Simulation summary

orthorhombic MoPNSe3 (space group Amm2, orthorhombic)
functional: r2SCAN+rVV10
theoretical density: 4.84 g/cm3
ΔE vs. competing phases: 109 meV/atom
energy of cohesion: 4.14 eV atom⁻¹

monoclinic Au2Al3Si5 (space group P2_1/m, monoclinic)
functional: DFT (r2SCAN)
theoretical density: 5.29 g/cm3
ΔE vs. competing phases: 61 meV/atom
energy of cohesion: 4.26 eV atom⁻¹
density of states at the Fermi level: 0.28 per eV per atom

monoclinic Tl2Cd3Te4 (space group C2/c, monoclinic)
functional: r2SCAN+rVV10
theoretical density: 6.84 g/cm3
energy of cohesion: 2.49 eV atom⁻¹

tetragonal Cu3AlTe4 (space group I-42m, tetragonal)
functional: BEEF-vdW
theoretical density: 5.48 g/cm3
density of states at the Fermi level: 0.73 per eV per atom

rhombohedral Zn2TeSe (space group R3m, rhombohedral)
functional: r2SCAN+rVV10
theoretical density: 5.55 g/cm3
ΔE vs. competing phases: 31 meV/atom
energy of cohesion: 2.79 eV atom⁻¹

monoclinic La3V4O12 (space group Pm, monoclinic)
functional: DFT (r2SCAN)
theoretical density: 5.99 g/cm3
ΔE vs. competing phases: 39 meV/atom
energy of cohesion: 6.56 eV atom⁻¹

Mn2HfSe4 (space group P2/m)
functional: r2SCAN+rVV10
theoretical density: 6.57 g/cm3
ΔE vs. competing phases: 37 meV/atom
energy of cohesion: 4.65 eV atom⁻¹

monoclinic NbCO4 (space group P2_1/c, monoclinic)
functional: r2SCAN+rVV10
theoretical density: 3.41 g/cm3
ΔE vs. competing phases: 91 meV/atom
energy of cohesion: 6.45 eV atom⁻¹

tetragonal Co3Ni2Pd2Cu5 (space group P4/nmm, tetragonal)
functional: DFT (r2SCAN)
theoretical density: 9.73 g/cm3
energy of cohesion: 4.30 eV atom⁻¹
density of states at the Fermi level: 0.537 per eV per atom

rhombohedral Mg4SnB2 (space group R3m, rhombohedral)
functional: DFT (r2SCAN)
theoretical density: 3.38 g/cm3
ΔE vs. competing phases: 68 meV/atom
energy of cohesion: 3.33 eV atom⁻¹
density of states at the Fermi level: 0.28 per eV per atom

Sc4SiS8 (space group F-43m)
functional: DFT (r2SCAN)
theoretical density: 2.76 g/cm3
ΔE vs. competing phases: 125 meV/atom
energy of cohesion: 5.14 eV atom⁻¹

triclinic Cu5NbO4 (space group P1, triclinic)
functional: DFT (r2SCAN)
theoretical density: 6.43 g/cm3
ΔE vs. competing phases: 56 meV/atom
energy of cohesion: 4.91 eV atom⁻¹
density of states at the Fermi level: 0.15 per eV per atom

tetragonal Hf2NbIn (space group P4/mmm, tetragonal)
functional: DFT (r2SCAN)
theoretical density: 11.26 g/cm3
ΔE vs. competing phases: -5 meV/atom
energy of cohesion: 5.60 eV atom⁻¹
density of states at the Fermi level: 0.83 per eV per atom

monoclinic Tm2S3 (space group C2/m, monoclinic)
functional: DFT (r2SCAN)
theoretical density: 4.83 g/cm3
ΔE vs. competing phases: 86 meV/atom
measured: Tm2S3 (phase not stated): density 6.27 g/cm³ (pycnometry)

tetragonal Ca2La4Ni3N6 (space group I4mm, tetragonal)
functional: DFT (r2SCAN)
theoretical density: 5.93 g/cm3
ΔE vs. competing phases: 20 meV/atom
energy of cohesion: 5.28 eV atom⁻¹

tetragonal HfNb3S2 (space group P4mm, tetragonal)
functional: MS2
theoretical density: 8.14 g/cm3
density of states at the Fermi level: 0.55 per eV per atom